Simulation summary

Formula; Space group; Case; Theory; Remark; Result; observed
Rh3P3I5Cl; P31m; -; r²SCAN+D3(BJ); doubtful: the gap is so narrow that the bands may be crossed or inverted; calculated band gap 0.06 eV; -
Ag2HgGeS4; I-42m; -1% biaxial strain in the (001) plane; DSH; -; calculated smallest direct gap 1.645 eV; -
ZnTe; F-43m; +2.4% uniaxial strain along [001]; revTPSS; -; "energy relative to the unstrained cell 1.114 meV/atom; uniaxial stress, positive in tension 1.021 GPa"; -
wurtzite AlN; P63mc; -; PBEsol; -; "elastic constant C33 357.2 GPa; elastic constant C44 110.8 GPa; Poisson's ratio (Hill average) 0.253; Vickers hardness (empirical estimate) 18.02 GPa; longitudinal speed of sound in a polycrystal 10.54 km/s; transverse speed of sound in a polycrystal 6.061 km/s"; C33 = 395 GPa (hexagonal, single crystal, 298 K), C44 = 125 GPa (wurtzite, 298 K), Poisson's ratio = 0.25 (ceramic, 298 K), Vickers hardness = 1225 kgf/mm² (approximate value), longitudinal speed of sound = 10127 m/s (wurtzite), transverse speed of sound = 6333 m/s, or 6.333 km/s (wurtzite)